Computed values

When a rhodium substitutional on magnesium in MgZnO₂ (Pmc2₁) (ordered phase of the alloy) is calculated with HSE06, the nearest-neighbour distance d_NN of Rh (neighbour: O), charge +3 is 1.82 Å, the magnitude of the Rh displacement from its lattice site for defect charge +3 is 0.35 Å, the nearest-neighbour distance d_NN of Rh (neighbour: O), charge +2 is 1.90 Å, the magnitude of the Rh displacement from its lattice site for defect charge +2 is 0.40 Å, the nearest-neighbour distance d_NN of Rh (neighbour: O), charge +1 is 1.99 Å and the magnitude of the Rh displacement from its lattice site for defect charge +1 is 0.28 Å.
We ran r2SCAN on a rhodium substitutional on lead in Pb₂ZrTiO₆ (R3m) (lattice site of multiplicity 3 and Wyckoff letter a, bonded to 9 O, bond lengths averaging 2.77 Å) and found that its nearest-neighbour distance d_NN of Rh (neighbour: O), charge 0 is 2.06 Å, its magnitude of the Rh displacement from its lattice site for defect charge 0 is 1.68 Å, its nearest-neighbour distance d_NN of Rh (neighbour: O), charge -1 is 2.08 Å and its magnitude of the Rh displacement from its lattice site for defect charge -1 is 1.57 Å.
We ran r2SCAN on a rhodium substitutional on aluminum in YAG (Y₃Al₅O₁₂) (lattice site of multiplicity 16 and Wyckoff letter a, bonded to 6 O, bond lengths averaging 1.92 Å) and found that its nearest-neighbour distance d_NN of Rh (neighbour: O), charge 0 is 2.05 Å, its magnitude of the Rh displacement from its lattice site for defect charge 0 is 0.00 Å, its nearest-neighbour distance d_NN of Rh (neighbour: O), charge -1 is 2.10 Å, its magnitude of the Rh displacement from its lattice site for defect charge -1 is 0.00 Å, its nearest-neighbour distance d_NN of Rh (neighbour: O), charge -2 is 2.26 Å and its magnitude of the Rh displacement from its lattice site for defect charge -2 is 0.13 Å.
We ran r2SCAN on a rhodium substitutional on zirconium in HfZrO₄ (P2₁) (ordered phase of the alloy) and found that its nearest-neighbour distance d_NN of Rh (neighbour: O), charge -3 is 2.00 Å, its magnitude of the Rh displacement from its lattice site for defect charge -3 is 0.94 Å, its nearest-neighbour distance d_NN of Rh (neighbour: O), charge -5 is 2.06 Å and its magnitude of the Rh displacement from its lattice site for defect charge -5 is 1.26 Å.